Computed values

r2SCAN with the gap of HSE06, with independent particles run on Ca2Al3C4 (R-3m) finished: k (film, λ = 193 nm) = 1.49, n (film, λ = 193 nm) = 2.60
r2SCAN run on BiNi2O4 (Fd-3m) (remark: the magnetic order is undecided) finished: magnetic moment per atom = 0.44 μ_B/atom
r2SCAN+rVV10 run on Ag2CuTaS4 (Pmn21) finished: formation enthalpy = -0.57 eV atom⁻¹
r2SCAN+U run on RbCrTiV2O8 (P-1) finished: max. atomic moment = 2.40 Bohr magnetons, saturation magnetization = 0.39 T, energy of the lowest non-ferromagnetic order relative to the ferromagnetic state = 2 meV per magnetic atom